- structural model 3 of SiO2 on (001)-oriented Si, Si atom (bonded to 1 H at 1.50 Å and 4 O at 1.68 to 1.76 Å; bonded to the added H; 3.2 Å into the amorphous SiO2 from the interface) at interstitial H (charge -1; 4.5 Å into the amorphous SiO2 from the interface) in a stack: r2SCAN ΔSCF on HSE06 geometries (remark: atoms' shifts narrowly missed their lab check; one small model of the interface; the frozen core made Si's shifts 12% too large in test molecules; includes this model's interface dipole) binding-energy shift of the Si 2p photoemission line from its mean position in the defect-free Si interior 1.85 eV
- diamond cubic Si, Pd in an interstitial position (Pd(i)), charge 0, atom: Si with 4 Si at 2.33 to 2.41 Å and 1 Pd at 2.48 Å, 2.5 Å from the defect: r2SCAN ΔSCF (remark: such values missed their lab check; one k-point can split like atoms by about 0.3 eV; the frozen core may make Si's shifts 10 to 20% too large) Si 2p binding energy shift with respect to the pristine bulk 0.08 eV, initial-state component of the silicon 2p XPS chemical shift, referenced to the defect-free host 0.14 eV, core-hole screening component of the silicon 2p XPS chemical shift vs. the defect-free crystal -0.06 eV
- model 3 of a 4H-SiC slab with SiO2-covered polar surfaces, Si atom (bonded to 3 O at 1.66 to 1.76 Å and 2 C at 2.02 to 2.12 Å; bonded to the added C; 1.2 Å into the amorphous SiO2 from the interface at the C face (000-1) of 4H-SiC) at interstitial C (charge 0; 0.4 Å into the amorphous SiO2 from the interface at the C face (000-1) of 4H-SiC) in a stack: r2SCAN ΔSCF on HSE06 geometries (remark: atoms' shifts narrowly missed their lab check; one small model of the interface; a lower structure may be missing; the frozen core made Si's shifts 12% too large in test molecules; not converged with the cell's size) Si 2p CLS vs. the same atom with the defect absent -0.21 eV